DFT results

Task: estimate the r2SCAN ΔSCF on r2SCAN+rVV10 geometries result for a Si atom (bonded to O and 3 C) of intact adsorbed SiMe3(OMe) on bare cubic TaN(100), distorted (coverage 0.65 per nm²) (remark: not checked against measurements; the thin slab distorts; the surface is metastable, as it has a lower form; the slab is probably too thin, so it may be 0.4 eV off; at best metastable, as a reacted form is lower).
Answer: initial-state part of the Si 2p3/2 shift (relative to Si bonded to O and 3 C in gaseous SiMe3(OMe), after adding the adsorbate-free surface's work function) 1.62 eV